Calculated properties

## CCOH* → CCO* + H* on Ru(10$\bar{1}$1)
harmonic transition-state theory on optB88-vdW//rev-vdW-DF2 results
remark: the same calculation in rev-vdW-DF2 missed its lab check on barriers
log10 of the rate constant of the forward reaction in s⁻¹ at 200 °C: 3.7
log10 of the rate constant of the forward reaction in s⁻¹ at 300 °C: 5.3
log10 of the rate constant of the forward reaction in s⁻¹ at 400 °C: 6.5
lg(k$_{rev}$/s⁻¹) at 300 °C, site-normalised, unit coverages: -2.3

## surface reaction between N(CH$_3$)$_2$* and N$_2$H$_4$* giving HN(CH$_3$)$_2$* and NH$_2$NH* on molybdenum (110)
harmonic transition-state theory on rev-vdW-DF2 results
remark: this method missed its lab check on barriers
base-10 logarithm of the per-site forward rate constant in s⁻¹ at 200 °C and unit coverages: 7.6
base-10 logarithm of the per-site forward rate constant in s⁻¹ at 300 °C and unit coverages: 8.5
base-10 logarithm of the per-site forward rate constant in s⁻¹ at 400 °C and unit coverages: 9.1
lg(k$_{rev}$/s⁻¹) at 300 °C, site-normalised, unit coverages: 4.5

## the reaction cyclo[C(CH3)CH2CH2CH2CH2]* → cyclo[C(CH3)CH2CH2CH2CH]* + H* on Rh(111)
harmonic transition-state theory on r2SCAN+rVV10//rev-vdW-DF2 results
remark: the same calculation in rev-vdW-DF2 missed its lab check on barriers; the slab's lower magnetic state isn't used
log10 of the rate constant of the forward reaction in s⁻¹ at 200 °C: 10.7
log10 of the rate constant of the forward reaction in s⁻¹ at 300 °C: 11.1
log10 of the rate constant of the forward reaction in s⁻¹ at 400 °C: 11.3
lg(k$_{rev}$/s⁻¹) at 300 °C, site-normalised, unit coverages: 4.8